DFT results

In (110) (I4/mmm) grown on La2SiO5 (10-1) (P2_1/c) by r2SCAN+rVV10 -> shortest distance across 2.29 Å, interface dipole 0.95 eV
P42/mnm IrO2(100) on Pa-3 SrN2O6(110) by r2SCAN+rVV10 -> shortest distance across 2.00 Å, interface dipole 1.11 eV